DFT results

1. wurtzite AlN, Ru substituting for Al (RuAl), charge 0, spin 1/2, about C1 symmetry, nucleus: Ru with 4 N at 2.01 to 2.10 Å, part of the defect and with the most spin: DFT-HSE06 (remark: transition-metal guests' couplings missed their lab check; the orbital term is left out, and may be large) isotropic ¹⁰¹Ru hyperfine coupling a 52.6 MHz, axial ¹⁰¹Ru hyperfine coupling b (A∥ = a + 2b) 28.5 MHz